Calculated properties

We ran LDA on monoclinic Mn2FeCo3Si6 (C2/m) and found that its density of states within about 0.4 eV of the Fermi level is 0.515 states/eV per atom.